Computed values

HSE06@PBE run on zincblende CdSe, (110) surface plane, 4.4-Å-thick slab finished: computed energy gap = 2.7 eV; vs experiment: bulk CdSe (sphalerite, F-43m): band gap 1.7 eV (300 K, direct)
PBE run on Mg5ZnGaAl3O12 (space group Cm) finished: electron band mass = 0.32 mₑ
LDA run on Ge-IV, point defect C_{Ge}, sublattice concentration 1/32 finished: D(E) averaged from about 0.4 eV below to about 0.4 eV above E_F = 0.218 states/eV per atom
r²SCAN run on TiNbCN (space group P6̄m2, No. 187), point defect Mn_{Ti} (next to 5 N), 11.1% Mn substitution finished: D(E) averaged from about 0.4 eV below to about 0.4 eV above E_F = 0.432 states/eV per atom, spin polarization near E_F = -8.74 %, total magnetic moment per cell = 3.623 μB, maximum atom-resolved spin moment = 3.555 μB
PBEsol run on ordered Sn₀.₁Si₀.₄Ge₀.₅ (space group Cm, No. 8), neutral point defect Vac_{Ge} (site 3 of 5), relative to the pure elements, supercell of 30 atoms finished: defect formation enthalpy ΔH_f = 1.3 eV
LDA run on ZrWC2 (space group R-3m), V substituting for Zr, 1 in 7 (remark: doubtful: it includes the strain energy of another functional's geometry) finished: substitution energy = 1.8 eV
LDA run on ordered GeSe₀.₅Te₀.₅ (space group P2₁/m, No. 11) finished: electron band mass = 0.21 mₑ
PBEsol run on Sn3SeTe2 (space group P-3m1), (11-20) surface, 4.4 Å film finished: ionization potential (IP) = 4.7 eV
RPBE+D3 run on AgCl (space group P6₃mc, No. 186), (101̄0) surface plane, 3.6-Å-thick slab finished: conduction band minimum below the vacuum level = 3.2 eV; vs experiment: AgCl (Fm-3m): electron affinity 3 eV
LDA (VWN) run on NiAs-type AuSn, (112̄0) surface plane, 4.3-Å-thick slab finished: D(E) averaged from about 0.4 eV below to about 0.4 eV above E_F = 0.432 states/eV per atom
PBEsol run on rocksalt ScN, (001) surface plane, 15.8-Å-thick slab finished: E_vac − E_F = 3.7 eV
LDA run on rocksalt RbBr, (110) surface plane, 7.4-Å-thick slab finished: computed energy gap = 3.4 eV; vs experiment: bulk RbBr (rocksalt, Fm-3m): band gap 7.4 eV
PET-OMat-S (machine-learned potential) run on LaPrZn₆Si₄ (space group P6/mmm, No. 191) finished: arithmetic mean of the Voigt and Reuss shear moduli = 29.07 GPa, modulus of elasticity (Hill average) = 77.45 GPa, elastic stiffness coefficient c11 = 115.5 GPa, elastic stiffness coefficient c12 = 54.32 GPa, elastic stiffness coefficient c13 = 53.41 GPa, elastic stiffness coefficient c33 = 141.2 GPa
r²SCAN+rVV10 run on O3-type NaCrS2 (space group R-3m), neutral Na vacancy, 28-atom cell finished: total magnetic moment per cell = 20 μB, maximum atom-resolved spin moment = 2.790 μB
r²SCAN run on ordered Mg₀.₈Zn₀.₂O (space group R3̄m, No. 166), point defect Sb_{Zn}, sublattice concentration 1/4 finished: unit-cell edge length a = 3.003 angstrom, c-axis lattice parameter = 37.44 angstrom, average distance from the impurity site to the 6 nearest atoms = 2.312 angstrom, per-atom volume change ΔV/V_0 = 4.334 %
LAK run on ordered LiTa₀.₅Nb₀.₅O₃ (space group R3, No. 146) finished: V/N = 11 Å³/atom